First-principles data

With revPBE, we obtain for ScInGa2Al4O12 [P1] (remark: doubtful: it includes the strain energy of another functional's geometry) a mixing enthalpy with respect to Cm InGaAl₂O₆ and Cm ScGaAl₂O₆ of 2.192 meV per atom.